First-principles data

K8HI4Cl3 (space group R-3m) by r2SCAN+rVV10 => mean atoms-in-molecules (AIM) basin volume for K 22.8 Å^3, mean atoms-in-molecules (AIM) basin volume for H 29.2 Å^3, mean atoms-in-molecules (AIM) basin volume for I 58.4 Å^3, mean atoms-in-molecules (AIM) basin volume for Cl 40.9 Å^3
C2H8N10O4 (space group P21/c) by r2SCAN+rVV10 => mean atoms-in-molecules (AIM) basin volume for C 6.7 Å^3, mean atoms-in-molecules (AIM) basin volume for H 2.0 Å^3, mean atoms-in-molecules (AIM) basin volume for O 14.0 Å^3, mean atoms-in-molecules (AIM) basin volume for N 11.1 Å^3